Zn₂PdNb (P4/mmm, no. 123) by HSE06 hybrid DFT -> computed energy gap 0.00 eV
beta-strontium carbodiimide(112̄0) slab (R3̄m, no. 166), 3.9 Å film by r2SCAN+rVV10 -> surface energy γ 0.65 J/m^2
InAuNi₂Sb (P3m1, no. 156) by HSE06 hybrid DFT (remark: doubtful: it includes the strain energy of another functional's geometry) -> enthalpy of formation -0.23 eV atom⁻¹
MgZn7SSe7 (Cm), neutral S interstitial, 32-atom cell, from the pure elements by HSE06 hybrid DFT (remark: doubtful: it includes the strain energy of another functional's geometry) -> defect formation enthalpy ΔHf 2.02 eV
In₃PAs₂ (P3̄m1, no. 164), neutral indium vacancy defect (Vac_In) (next to 6 As), 24-atom cell, from the pure elements by PET-OMat-S (machine-learned potential) -> defect formation enthalpy ΔHf 1.54 eV
Zn₂Be₂MgS₅(112̄0) slab (R3m, no. 160), 3.7 Å film by N12-SX (remark: doubtful: it includes the strain energy of another functional's geometry) -> surface energy γ 0.29 J/m^2
W₈LaC₉ (Cc, no. 9), middle pair by HISS (remark: doubtful: it includes the strain energy of another functional's geometry) -> pair interaction energy (negative = attractive) -1.383 eV
Nb₈N (P4₂/mnm, no. 136) by AM05 -> electronic DOS in a window of about ±0.4 eV centered on the Fermi energy 0.900 states/eV per atom
TaMo3Se6Te2 (P1), neutral Mo interstitial, 24-atom cell, from the pure elements by SevenNet-l3i5 (machine-learned potential) (remark: doubtful: it includes the strain energy of another functional's geometry) -> defect formation enthalpy ΔHf 1.64 eV
Ti₂Te₂P (R3̄m, no. 166) by r2SCAN+rVV10 -> electronic DOS in a window of about ±0.2 eV centered on the Fermi energy 0.406 states/eV per atom
Ru₂WSi (P4/mmm, no. 123) by HSEsol+SOC -> electronic DOS in a window of about ±0.2 eV centered on the Fermi energy 0.380 states/eV per atom, average band velocity magnitude at EF 7.043 10⁵ m/s
Rh3NiZn4 (P4/mmm), Au substituting for Rh (8-fold site), 1 in 12 by DFT (PBEsol) (remark: doubtful) -> electronic DOS in a window of about ±0.4 eV centered on the Fermi energy 0.545 states/eV per atom